With LDA, we obtain for Na6CS in Pmmm (at 1.5 GPa) a mean density of states in a window of roughly ±0.2 eV centred on EF of 0.299 states/eV per atom.

With optB88-vdW, we obtain for CoNiSi2 in Pmn21 a mean density of states in a window of roughly ±0.2 eV centred on EF of 0.348 states/eV per atom.

Calculations on VNbC2 in P4/mmm with PBEsol yield a mean density of states in a window of roughly ±0.2 eV centred on EF of 0.520 states/eV per atom, a ⟨vF⟩ of 5.038 10⁵ m/s, a Voigt–Reuss–Hill shear modulus of 217.6 GPa, a Young's modulus (Voigt–Reuss–Hill average) of 532.0 GPa, a C11 of 595.5 GPa and a C12 of 233.8 GPa.

With r2SCAN, we obtain for Sc2Ga2As3N in I4/mmm a mean density of states in a window of roughly ±0.2 eV centred on EF of 0.159 states/eV per atom.

Calculations on CdSnO2 in P4/nmm (at 6 GPa) with SCAN yield a mean density of states in a window of roughly ±0.2 eV centred on EF of 0.170 states/eV per atom.

With BLYP, we obtain for MnFePtCo5 in Pmmm (-2.4% uniaxial strain along [001]) a mean density of states in a window of roughly ±0.2 eV centred on EF of 1.526 states/eV per atom, a spin polarisation in the vicinity of the Fermi level of -0.32 % and a largest on-site spin moment of 2.473 μ_B.

With r2SCAN, we obtain for Ti4VCrC4 in C2/m a mean density of states in a window of roughly ±0.2 eV centred on EF of 0.577 states/eV per atom.

Calculations on L12 Ni3Fe with r2SCAN yield a mean density of states in a window of roughly ±0.2 eV centred on EF of 0.562 states/eV per atom, a ⟨vF⟩ of 4.109 10⁵ m/s, a spin polarisation in the vicinity of the Fermi level of -56.67 % and a largest on-site spin moment of 3.124 μ_B. Measurements on it find an ordered moment of 3 μB (for Fe, ordered alloy, approximate value, neutron scattering).

With r2SCAN, we obtain for NiFe in Pm-3m a mean density of states in a window of roughly ±0.2 eV centred on EF of 1.219 states/eV per atom, a spin polarisation in the vicinity of the Fermi level of -76.80 % and a largest on-site spin moment of 3.239 μ_B. Experiment gives Fe0.5Ni0.5 (alloy, Fm-3m) an ordered moment of 2.6 μB (for Fe, neutron diffraction and magnetometry).

Calculations on HFeSe2 in Pnnm (+4.5% biaxial strain in the (100) plane, other dimensions held) with LDA yield a mean density of states in a window of roughly ±0.2 eV centred on EF of 0.565 states/eV per atom, a spin polarisation in the vicinity of the Fermi level of 7.51 %, a largest on-site spin moment of 0.787 μ_B, an energy relative to the unstrained structure of 40.17 meV/atom and an average in-plane normal stress (+ tensile, − compressive) of 9.813 GPa.

Calculations on L12 ZnPt3 in Pm-3m (on the lattice of MnPt3) with PBEsol yield a mean density of states in a window of roughly ±0.2 eV centred on EF of 0.846 states/eV per atom, a ⟨vF⟩ of 4.494 10⁵ m/s, a polarization-averaged intraband plasma energy of 6.481 eV and a direction-averaged ρλ of 6.717 10⁻¹⁶ Ω m².

With PBE, we obtain for a 2D form of ScNbSe2Te2 a mean density of states in a window of roughly ±0.2 eV centred on EF of 0.359 states/eV per atom.

With LAK, we obtain for HfV2Si3 in Cmmm (on the lattice of HfTi2Si3) a mean density of states in a window of roughly ±0.2 eV centred on EF of 0.651 states/eV per atom.

With optB86b-vdW, we obtain for MnFeAl2 in P4/mmm (-0.5% uniaxial strain along [100]) a mean density of states in a window of roughly ±0.2 eV centred on EF of 0.794 states/eV per atom, a ⟨vF⟩ of 2.688 10⁵ m/s, a spin polarisation in the vicinity of the Fermi level of -56.15 % and a largest on-site spin moment of 2.136 μ_B.

Calculations on CaCu5-type SrCu5 (-3% biaxial strain in the (0001) plane) with r2SCAN yield a mean density of states in a window of roughly ±0.2 eV centred on EF of 0.456 states/eV per atom, an energy relative to the unstrained structure of 11.37 meV/atom and an average in-plane normal stress (+ tensile, − compressive) of -3.752 GPa.

With PBEsol, we obtain for TaNb4C5 in P-6m2 a mean density of states in a window of roughly ±0.2 eV centred on EF of 0.799 states/eV per atom.